Simulation summary

Crystal & System & Functional & Remark & Result \\
\hline
amorphous gallium zinc oxide with an atomic Ga:Zn ratio of 1:2 & O atom (neighbours Ga at 1.93 Å (which has 4 O), Zn at 1.95 Å (4 O), Zn at 2.00 Å (4 O), Zn at 2.11 Å (5 O); 1.43 Å from the defect) at an O vacancy (charge +2; the missing O was bonded to 1 Ga and 3 Zn; nearest metals Ga at 1.8 Å, Zn at 2.2 Å, Zn at 2.3 Å, Zn at 2.3 Å and Zn at 3.1 Å), 1 eV broadening, energy scale calibrated to ZnO's measured peak & r2SCAN with a full core hole & such values missed their lab check; a learned potential made the glass & onset of the O K-edge absorption (where the cross-section reaches 0.25 Mb) 532.52 eV; centroid of the O K-edge absorption (over 528 to 548 eV) 538.72 eV; peak energy of the O K-edge absorption (1st of 4 peaks) 533.8 eV; peak energy of the O K-edge absorption (2nd of 4 peaks) 535.8 eV; peak energy of the O K-edge absorption (3rd of 4 peaks) 538.3 eV; peak energy of the O K-edge absorption (4th of 4 peaks) 543.5 eV \\
amorphous indium zinc oxide with an atomic In:Zn ratio of 1:1 & O atom (neighbours Zn at 1.92 Å (which has 4 O), In at 2.16 Å (6 O), In at 2.26 Å (5 O), In at 2.28 Å (6 O)), defect-free, quenched sample 7, 1 eV broadening, energy scale calibrated to ZnO's measured peak & r2SCAN with half a core hole & such values missed their lab check; a learned potential made the glass & onset of the O K-edge absorption (where the cross-section reaches 0.25 Mb) 531.51 eV; centroid of the O K-edge absorption (over 528 to 548 eV) 538.52 eV; peak energy of the O K-edge absorption (1st of 3 peaks) 533.9 eV; peak energy of the O K-edge absorption (2nd of 3 peaks) 539.6 eV; peak energy of the O K-edge absorption (3rd of 3 peaks) 544.6 eV \\